[DFT (LDA)] ordered MgGe0.5Si0.5N2 (space group Pc, no. 7), uniaxial strain ε = +2% along [100]: average electron effective mass = 0.31 mₑ
[DFT-PBE] ordered Zr0.5Ti0.5O2 (space group Pc, no. 7), uniaxial strain ε = +0.75% along [100] (remark: doubtful): average electron effective mass = 1.83 mₑ
[revTPSS] CaHfO6SnSr (space group F-43m, no. 216): average electron effective mass = 0.35 mₑ
[DFT-PBE] ordered Hf0.75Zr0.25O2 (space group P-42m, no. 111), -1.5% equibiaxial strain in (001): average electron effective mass = 0.98 mₑ
[DFT-PBE] AlAsIn2P2 (space group I-4m2, no. 119): average electron effective mass = 0.07 mₑ
[DFT-PBE] ordered Sn0.5Si0.5O2 (space group P-42_1m, no. 113), -0.75% equibiaxial strain in (001): average electron effective mass = 0.26 mₑ
[r2SCAN+rVV10] SnGe2SiO8 (space group C2/m), +1% uniaxial strain along [001]: average electron effective mass = 0.28 mₑ
[DFT-PBEsol] Al3As2BP2 (space group Pmm2, no. 25) (remark: doubtful): average electron effective mass = 0.36 mₑ
[rev-vdW-DF2] ordered W0.25Mo0.75Te2 (space group Pmm2, no. 25) (remark: doubtful): average electron effective mass = 0.48 mₑ
[DFT-PBE] K2MoO6Ti (space group Amm2, no. 38): average electron effective mass = 1.02 mₑ
[RPBE] AsNb2O10Ta (space group Pm, no. 6): average electron effective mass = 1.15 mₑ
[DFT (LDA)] MnO6Sr2Ti (space group Fm-3m, no. 225), sheared by +1.8% between the [001] and [110] axes (remark: doubtful: the result may have an error that comes from the set-up or the analysis): average electron effective mass = 0.51 mₑ
[DFT-PBEsol] ordered Hf0.25Zr0.25Ti0.5S2 (space group Pm, no. 6), -1.2% equibiaxial strain in (001) (remark: doubtful): average electron effective mass = 0.39 mₑ
[DFT-PBE] ordered AgTa0.5Nb0.5O3 (space group R3, no. 146): average electron effective mass = 0.61 mₑ
[PBE+D3(BJ)] HfS6SnZr (space group P3m1, no. 156): average electron effective mass = 0.55 mₑ
[DFT (LDA)] zincblende cadmium sulphide (remark: doubtful): average electron effective mass = 0.12 mₑ; vs experimental value: CdS (hexagonal, P63mc): electron mass = 0.21 m_e